Calculated properties

Task: estimate the transition-state theory on optB88-vdW//r2SCAN+rVV10 result for the reaction O-H* + HfI4 → O-HfI3* + HI at a full inhibitor layer of aniline (bound by aniline + OH* → C6H6N* + H2O; 4.2 per nm²) on amorphous HfO2 with 6.7 OH per nm² (1.19 nm² cell, gas at 10 Pa) (remark: not checked against measurements; a higher saddle may lie on the way; one patch of a glass that a learned potential made; with estimated vibrations).
Answer: log10 of the surface reaction rate constant relative to the adsorbed state, k in s⁻¹, T = 250 °C -13.9

Task: estimate the transition-state theory on optB88-vdW//r2SCAN+rVV10 result for the reaction RuCpEt(CO)2 → Ru(C5H5)Et(CO)* + CO* (RuCpEt(CO)2 = dicarbonyl(cyclopentadienyl)(ethyl)ruthenium) on bare Pt(111) slab (cell footprint 1.07 nm², gas pressure set to 10 Pa) (remark: r2SCAN+rVV10 missed its lab check on sticking probabilities; its electronic state is in doubt).
Answer: log10 of the surface reaction rate constant relative to the adsorbed state, k in s⁻¹, T = 250 °C 8.9

Task: estimate the transition-state theory on rev-vdW-DF2//r2SCAN+rVV10 result for the reaction [C5H15N2Si]* + Ru(tmm)(CO)3 → [C5H15N2Si]Ru(tmm)(CO)2* + CO (Ru(tmm)(CO)3 = tricarbonyl(trimethylenemethane)ruthenium) at a full inhibitor layer of tris(dimethylamino)(methyl)silane (bound by SiMe(NMe2)3 + H* → SiC5H15N2* + C2H7N; 1.4 per nm²), less one molecule per cell, on amorphous SiO2 with 4.1 OH per nm² (1.45 nm² cell, gas at 10 Pa) (remark: not checked against measurements; an unconfirmed saddle; one patch of a glass that a learned potential made; the slab has a lower form; with estimated vibrations).
Answer: log10 of the surface reaction rate constant relative to the adsorbed state, k in s⁻¹, T = 250 °C -11.8

Q: What does transition-state theory on optB88-vdW//r2SCAN+rVV10 give for the reaction [C2H3O2]* + Ru(C6H6)(chd) → [C2H3O2]Ru(C6H6)* + chd (Ru(C6H6)(chd) = (benzene)(1,3-cyclohexadiene)ruthenium) at a full inhibitor layer of acetic acid (bound by AcOH → C2H3O2* + ½ H2; 5.6 per nm²), less one molecule per cell, on clean (100) surface of TiN (cell footprint 1.78 nm², gas pressure set to 10 Pa) (remark: not checked against measurements; from a constrained structure, not a true saddle; its electronic state is in doubt; with estimated vibrations)?
A: The log10 of the surface reaction rate constant relative to the adsorbed state, k in s⁻¹, T = 250 °C is -26.0.

Task: estimate the transition-state theory on optB88-vdW//r2SCAN+rVV10 result for the reaction MoF6 → MoF5* + F* on OH-covered Cu2O(100) (5.6 bridging OH per nm²), a model for native Cu oxide (cell footprint 1.43 nm², gas pressure set to 10 Pa) (remark: r2SCAN+rVV10 missed its lab check on sticking probabilities; a spin crossing wasn't calculated; a structure isn't fully relaxed; an electron probably moves on adsorption; the adsorbed molecule is an ion; with estimated vibrations).
Answer: log10 of the surface reaction rate constant relative to the adsorbed state, k in s⁻¹, T = 250 °C 3.0

Q: What does transition-state theory on HSE06-D3(BJ)//r2SCAN+rVV10 give for the reaction O-H* + MoOCl4 → O-MoCl4(OH)* on amorphous Si2N2O (1.7 NH2/nm², 3.4 OH/nm², 3.4 NH/nm²) (cell footprint 1.18 nm², gas pressure set to 10 Pa) (remark: r2SCAN+rVV10 missed its lab check on sticking probabilities; a higher saddle may lie on the way; its edge-sharing tetrahedra may be unusually reactive; one patch of a glass that a learned potential made; the slab has a lower form; with estimated vibrations)?
A: The log10 of the surface reaction rate constant relative to the adsorbed state, k in s⁻¹, T = 250 °C is 4.0.

Task: estimate the transition-state theory on optB88-vdW//r2SCAN+rVV10 result for the reaction [C11H19O2]* + Ru(tmm)(CO)3 → [C11H19O2]Ru(tmm)(CO)2* + CO (Ru(tmm)(CO)3 = tricarbonyl(trimethylenemethane)ruthenium) at a full inhibitor layer of 2,2,6,6-tetramethyl-3,5-heptanedione (enol) (bound by Hthd → C11H19O2* + ½ H2; 1.9 per nm²) on bare Ru(0001) (1.57 nm² cell, gas at 10 Pa) (remark: not checked against measurements; an unconfirmed saddle; with estimated vibrations).
Answer: log10 of the surface reaction rate constant relative to the adsorbed state, k in s⁻¹, T = 250 °C -5.5

Q: What does transition-state theory on HSE06-D3(BJ)//r2SCAN+rVV10 give for the reaction [C6H5N]H* + Ru(EtCp)2 → [C6H5N]Ru(EtCp)* + EtCpH (Ru(EtCp)2 = bis(ethylcyclopentadienyl)ruthenium) at a full inhibitor layer of aniline (bound by aniline + OH* → C6H6N* + H2O; 2.7 per nm²), less one molecule per cell, on non-crystalline TiO2 with 4.1 surface OH groups per square nanometer (cell footprint 1.46 nm², gas pressure set to 10 Pa) (remark: not checked against measurements; an unconfirmed saddle; one patch of a glass that a learned potential made; with estimated vibrations)?
A: The log10 of the surface reaction rate constant relative to the adsorbed state, k in s⁻¹, T = 250 °C is -10.3.

Q: What does transition-state theory on optB88-vdW//r2SCAN+rVV10 give for the reaction [C3H7O]* + HfCl4 → Cl* + [C3H7O]HfCl3 at a full inhibitor layer of isopropanol (bound by iPrOH → C3H7O* + ½ H2; 4.0 per nm²) on bare W(110) slab (cell footprint 1.48 nm², gas pressure set to 10 Pa) (remark: not checked against measurements; a higher saddle may lie on the way; an unconfirmed saddle; with estimated vibrations)?
A: The log10 of the surface reaction rate constant relative to the adsorbed state, k in s⁻¹, T = 250 °C is -0.4.

Task: estimate the transition-state theory on rev-vdW-DF2//r2SCAN+rVV10 result for the reaction [C11H19O2]* + HfCl4 → Cl* + [C11H19O2]HfCl3 at a full inhibitor layer of 2,2,6,6-tetramethyl-3,5-heptanedione (enol) (bound by Hthd + NH2* → C11H19O2* + NH3; 1.7 per nm²) on a-Si3N4 with 4.3 NH2/nm² and 4.3 NH/nm² (cell footprint 1.16 nm², gas pressure set to 10 Pa) (remark: not checked against measurements; from a constrained structure, not a true saddle; its edge-sharing tetrahedra may be unusually reactive; one patch of a glass that a learned potential made; the slab has a lower form; with estimated vibrations).
Answer: log10 of the surface reaction rate constant relative to the adsorbed state, k in s⁻¹, T = 250 °C -19.6

Task: estimate the transition-state theory on rev-vdW-DF2//r2SCAN+rVV10 result for the reaction Hacac → acac* + H* (by O-H scission; Hacac = acetylacetone (enol)) on hydroxylated monoclinic ZrO2(-111) with 4.5 bridging OH nm⁻² (cell footprint 1.33 nm², gas pressure set to 10 Pa) (remark: this method missed its lab check on sticking probabilities; a lower path may exist).
Answer: log10 of the surface reaction rate constant relative to the adsorbed state, k in s⁻¹, T = 250 °C 12.0

Q: What does transition-state theory on rev-vdW-DF2//r2SCAN+rVV10 give for the reaction Ru(C6H6)(chd) → C12H13Ru* + H* (by C-H scission; Ru(C6H6)(chd) = (benzene)(1,3-cyclohexadiene)ruthenium) on native oxide of tungsten, modeled as amorphous WO3 with 4.1 OH per nm² (cell footprint 1.46 nm², gas pressure set to 10 Pa) (remark: this method missed its lab check on sticking probabilities; a lower path may exist; one patch of a glass that a learned potential made; with estimated vibrations)?
A: The log10 of the surface reaction rate constant relative to the adsorbed state, k in s⁻¹, T = 250 °C is -1.1.

Task: estimate the transition-state theory on ωB97M-V//r2SCAN+rVV10 result for the reaction O-H* + Hf(NMe2)4 → O-Hf(NMe2)3* + HNMe2 (Hf(NMe2)4 = tetrakis(dimethylamido)hafnium) at a full inhibitor layer of bis(dimethylamino)dimethylsilane (bound by SiMe2(NMe2)2 + H* → SiC4H12N* + C2H7N; 1.8 per nm²), less one molecule per cell, on non-crystalline Al2O3 with 7.2 surface OH groups per square nanometer (cell footprint 1.11 nm², gas pressure set to 10 Pa) (remark: not checked against measurements; crowded by its periodic images; one patch of a glass that a learned potential made; the slab has a lower form; with estimated vibrations).
Answer: log10 of the surface reaction rate constant relative to the adsorbed state, k in s⁻¹, T = 250 °C 13.0

Q: What does transition-state theory on optB88-vdW//r2SCAN+rVV10 give for the reaction HfCl4 → HfCl3* + Cl* at a full inhibitor layer of aniline (bound by aniline + OH* → C6H6N* + H2O; 3.6 per nm²), less one molecule per cell, on wurtzite CoO(0001) with 5.7 bridging OH per nm² (a model of cobalt's native oxide) (1.40 nm² cell, gas at 10 Pa) (remark: not checked against measurements; this method nearly closes the oxide's gap; with estimated vibrations)?
A: The log10 of the surface reaction rate constant relative to the adsorbed state, k in s⁻¹, T = 250 °C is 11.2.

Q: What does transition-state theory on optB88-vdW//r2SCAN+rVV10 give for the reaction [C4H9O3P]H* + MoOCl4 → [C4H9O3P]MoOCl3* + HCl at a full inhibitor layer of butylphosphonic acid (bound by BuPO3H2 → PC4H10O3* + ½ H2; 5.9 per nm²), less one molecule per cell, on bare Mo(110) slab (cell footprint 1.54 nm², gas pressure set to 10 Pa) (remark: not checked against measurements; each molecule is taken to wait as the bound ion; from a constrained structure, not a true saddle; its electronic state is in doubt; the adsorbed precursor is ionized, so this holds only at about one per cell; the reference layer relaxed to a lower form; with estimated vibrations)?
A: The log10 of the surface reaction rate constant relative to the adsorbed state, k in s⁻¹, T = 400 °C is -13.5.

Q: What does transition-state theory on HSE06-D3(BJ)//r2SCAN+rVV10 give for the reaction NH2* + AcOH → OAc* + NH3 (AcOH = acetic acid) on AlN(0001) with 3/4 ML NH2 and 1/4 ML NH3 on the top-layer Al atoms (cell footprint 1.00 nm², gas pressure set to 10 Pa) (remark: r2SCAN+rVV10 missed its lab check on sticking probabilities; a lower path may exist; the polar slab has an unscreened field; with estimated vibrations)?
A: The log10 of the surface reaction rate constant relative to the adsorbed state, k in s⁻¹, T = 250 °C is -15.4.

Task: estimate the transition-state theory on HSE06-D3(BJ)//r2SCAN+rVV10 result for the reaction O-H* + Hf(NMe2)4 → O-Hf(NMe2)3* + HNMe2 (Hf(NMe2)4 = tetrakis(dimethylamido)hafnium) at a full inhibitor layer of butanethiol (bound by BuSH + OH* → C4H9S* + H2O; 3.1 per nm²) on amorphous Ta2O5 with 4.7 OH per nm² (1.27 nm² cell, gas at 10 Pa) (remark: not checked against measurements; from a constrained structure, not a true saddle; one patch of a glass that a learned potential made; the slab has a lower form; with estimated vibrations).
Answer: log10 of the surface reaction rate constant relative to the adsorbed state, k in s⁻¹, T = 250 °C 5.4

Task: estimate the transition-state theory on optB88-vdW//r2SCAN+rVV10 result for the reaction [C6H4N3]* + Hf(NMe2)4 → NMe2* + [C6H4N3]Hf(NMe2)3* (Hf(NMe2)4 = tetrakis(dimethylamido)hafnium) at a full inhibitor layer of benzotriazole (bound by benzotriazole → C6H4N3* + ½ H2; 4.7 per nm²) on bare Cu(111) (1.48 nm² cell, gas at 10 Pa) (remark: not checked against measurements; a structure isn't fully relaxed; from a constrained structure, not a true saddle; with estimated vibrations).
Answer: log10 of the surface reaction rate constant relative to the adsorbed state, k in s⁻¹, T = 250 °C -41.5

Q: What does transition-state theory on HSE06-D3(BJ)//r2SCAN+rVV10 give for the reaction O-H* + HfCp2Me2 → O-Hf(C5H5)Me2* + CpH (HfCp2Me2 = bis(cyclopentadienyl)dimethylhafnium) on a-MoO3 surface (4.1 OH nm⁻²) representing the native oxide of molybdenum (cell footprint 1.46 nm², gas pressure set to 10 Pa) (remark: r2SCAN+rVV10 missed its lab check on sticking probabilities; an upper limit; from a constrained structure, not a true saddle; one patch of a glass that a learned potential made; with estimated vibrations)?
A: The log10 of the surface reaction rate constant relative to the adsorbed state, k in s⁻¹, T = 250 °C is -1.1.